Calculated properties

Q: What does r²SCAN+rVV10 give for NaSrI$_{2}$Br (P2$_{1}$/m)?
A: The energy above the convex hull is 62 meV atom⁻¹, the E$_{coh}$ is 3.35 eV/atom, the mass density is 3.79 g/cm3 and the heat of formation with spin-orbit effects included is -1.842 eV/atom.

Q: What does DFT (r2SCAN) give for Ba$_{3}$Cu$_{2}$Au$_{4}$ intermetallic (C2/m)?
A: The single-crystal elastic constant C11 is 74.3 GPa, the single-crystal elastic constant C12 is 41.6 GPa, the single-crystal elastic constant C13 is 30.7 GPa, the single-crystal elastic constant C22 is 89.7 GPa, the single-crystal elastic constant C23 is 42.6 GPa and the single-crystal elastic constant C33 is 76.5 GPa.

Task: estimate the DFT (r2SCAN) result for the rubidium barium protactinium oxide Rb$_{3}$Ba$_{2}$PaO$_{6}$ (C2/m).
Answer: electron occupation of the 5f subshell per protactinium atom 1.5, normalized first moment of the occupied Pa 5f projected density of states about the VBM -0.99 eV, electron occupation of the 2p subshell per oxygen atom 5.1 and normalized first moment of the occupied O 2p projected density of states about the VBM -1.16 eV

Q: What does DFT (r2SCAN) give for MgPd$_{6}$Au$_{8}$ intermetallic (R-3)?
A: The imaginary part of the interband dielectric function at 3 eV is 12 and the imaginary part of the interband dielectric function at 5 eV is 4.2.